DFT results

| Compound | Space group | Case | Functional | Result |
|---|---|---|---|---|
| Nb3FeSe8(0001) surface | P-3m1, No. 164 | - | r2SCAN+rVV10 | work function 5.31 eV |
| Zr2TiBe3Si3 | P63/mcm | - | DFT (r2SCAN) | shear modulus 116 GPa; Young's modulus 273 GPa |
| Al2FeZnTe6 | P2, No. 3 | - | r2SCAN+rVV10 | density 5.41 g/cm³; energy above competing phases 52 meV/atom; cohesive energy 3.28 eV/atom; states at Fermi level 0.12 per eV per atom |
| GeSiSe4 | P-1 | - | r2SCAN+rVV10 | density 4.29 g/cm³; energy above competing phases 3 meV/atom; cohesive energy 3.68 eV/atom |
| Cu6B12O25 | P1, No. 1 | - | r2SCAN+U | shear modulus 105 GPa; Young's modulus 264 GPa |
| Ag3ZrNbS5 | P-1 | - | r2SCAN+rVV10 | net moment 0.00 μB per atom |
| Ti2AlAgO6 | Immm, No. 71 | - | DFT (r2SCAN) | density 4.00 g/cm³; cohesive energy 6.10 eV/atom |
| MgAu | I41/amd | - | the RPA on the bulk modulus (on r2SCAN's orbitals) | bulk modulus by the RPA 91 GPa |
| WRu2O7 | P2_1/c, No. 14 | - | r2SCAN+rVV10 | largest atomic moment 0.87 μB; magnetisation 0.00 T; size of the spin polarisation at Fermi level 0.00 %; lead of parallel spins over the best other order -46 meV per magnetic atom |
| Co4Mn2SiP | P4/mmm, No. 123 | - | DFT (r2SCAN) | bulk modulus 232 GPa |
| VAu4 | I4/m | (231) surface | DFT (r2SCAN) | surface energy 1.16 J/m² |
| Fe2Bi4O9 | R3, No. 146 | - | r2SCAN+rVV10 | volume 15.1 Å³ per atom |